Calculated properties

CaMn2O4 [I41/amd] by r²SCAN+U => mass density 4.09 g cm⁻³, energy above the convex hull of competing phases 74 meV per atom [experiment: CaMn2O4 (marokite, Pbcm): density = 4.64 g/cm³ (single crystal)]
Na2Al2Sb2O7 [P-3] by PBE => mass density 3.72 g cm⁻³, energy above the convex hull of competing phases -9 meV per atom, crystal binding energy relative to isolated atoms 4.88 eV per atom
CsSbF<sub>6</sub> [R-3] by r²SCAN => mass density 4.23 g cm⁻³, crystal binding energy relative to isolated atoms 3.86 eV per atom
RbBe<sub>2</sub>F<sub>5</sub> [P321] by r²SCAN => mass density 2.87 g cm⁻³, energy above the convex hull of competing phases -7 meV per atom, crystal binding energy relative to isolated atoms 5.02 eV per atom
K<sub>35</sub>F<sub>39</sub> [I4/mmm] by r²SCAN+rVV10 => mass density 2.59 g cm⁻³, energy above the convex hull of competing phases 8 meV per atom, crystal binding energy relative to isolated atoms 3.72 eV per atom, electronic DOS g(E<sub>F</sub>) 0.00 per eV per atom
ThOF<sub>2</sub> [C2/m] by r²SCAN => mass density 8.58 g cm⁻³, crystal binding energy relative to isolated atoms 6.94 eV per atom [experiment: ThOF2 (phase not stated): density = 9.1 g/cm³]
SrGaSnH [P3m1] by PBE => mass density 5.10 g cm⁻³, energy above the convex hull of competing phases -4 meV per atom, crystal binding energy relative to isolated atoms 2.87 eV per atom
Cu(AsF<sub>6</sub>)F [Imma] by PBE => mass density 3.14 g cm⁻³, energy above the convex hull of competing phases -15 meV per atom, crystal binding energy relative to isolated atoms 3.51 eV per atom
ScZrNiSi2 [C2/m] by r²SCAN => mass density 5.22 g cm⁻³, energy above the convex hull of competing phases -2 meV per atom, crystal binding energy relative to isolated atoms 5.68 eV per atom, electronic DOS g(E<sub>F</sub>) 0.43 per eV per atom
LaPt [Cmcm] by r²SCAN => mass density 10.96 g cm⁻³, energy above the convex hull of competing phases -78 meV per atom, crystal binding energy relative to isolated atoms 6.08 eV per atom, electronic DOS g(E<sub>F</sub>) 0.74 per eV per atom
Ni3Pd5 [P4/mmm] by r²SCAN => mass density 10.92 g cm⁻³, energy above the convex hull of competing phases 37 meV per atom, crystal binding energy relative to isolated atoms 4.29 eV per atom, electronic DOS g(E<sub>F</sub>) 0.95 per eV per atom
Tl<sub>3</sub>InAs<sub>2</sub> [P-1] by r²SCAN+rVV10 => mass density 8.42 g cm⁻³, crystal binding energy relative to isolated atoms 2.74 eV per atom, electronic DOS g(E<sub>F</sub>) 0.04 per eV per atom
NaHSe [P21/m] by r²SCAN => mass density 2.95 g cm⁻³, energy above the convex hull of competing phases -43 meV per atom, crystal binding energy relative to isolated atoms 2.69 eV per atom
BaGaGeH [P3m1] by PBE => mass density 5.37 g cm⁻³, energy above the convex hull of competing phases -23 meV per atom, crystal binding energy relative to isolated atoms 3.14 eV per atom
MgH<sub>4</sub>TeO<sub>6</sub> [P1] by r²SCAN+rVV10 => mass density 4.20 g cm⁻³, energy above the convex hull of competing phases 20 meV per atom, crystal binding energy relative to isolated atoms 4.00 eV per atom
CaMg<sub>2</sub>Al<sub>2</sub> [I4/mmm] by r²SCAN => mass density 1.99 g cm⁻³, crystal binding energy relative to isolated atoms 2.53 eV per atom, electronic DOS g(E<sub>F</sub>) 0.32 per eV per atom
CsV<sub>2</sub>HSe<sub>2</sub> [P4/mmm] by r²SCAN+rVV10 => mass density 5.24 g cm⁻³, energy above the convex hull of competing phases -90 meV per atom, crystal binding energy relative to isolated atoms 4.09 eV per atom
BaLaCuGaO<sub>5</sub> [Cc] by r²SCAN => mass density 6.25 g cm⁻³, energy above the convex hull of competing phases 3 meV per atom, crystal binding energy relative to isolated atoms 5.48 eV per atom
LiBiTe<sub>2</sub> [I4<sub>1</sub>/amd] by rev-vdW-DF2 => mass density 6.57 g cm⁻³, energy above the convex hull of competing phases 42 meV per atom
PtSnF<sub>8</sub> [C2/c] by r²SCAN => mass density 5.74 g cm⁻³, energy above the convex hull of competing phases 19 meV per atom, crystal binding energy relative to isolated atoms 3.61 eV per atom
Heusler SmAg2In by r²SCAN => mass density 9.20 g cm⁻³, energy above the convex hull of competing phases -30 meV per atom, electronic DOS g(E<sub>F</sub>) 0.33 per eV per atom
MnGaAl [P4/mmm] by r²SCAN => mass density 5.54 g cm⁻³, crystal binding energy relative to isolated atoms 3.37 eV per atom, electronic DOS g(E<sub>F</sub>) 0.392 per eV per atom
ZrFe<sub>5</sub> [P6/mmm] by r²SCAN => mass density 7.39 g cm⁻³, energy above the convex hull of competing phases 88 meV per atom, crystal binding energy relative to isolated atoms 4.86 eV per atom, electronic DOS g(E<sub>F</sub>) 0.51 per eV per atom
Fe<sub>2</sub>NiSi<sub>2</sub> [C2/m] by r²SCAN => mass density 6.94 g cm⁻³, energy above the convex hull of competing phases 60 meV per atom, crystal binding energy relative to isolated atoms 4.95 eV per atom, electronic DOS g(E<sub>F</sub>) 0.37 per eV per atom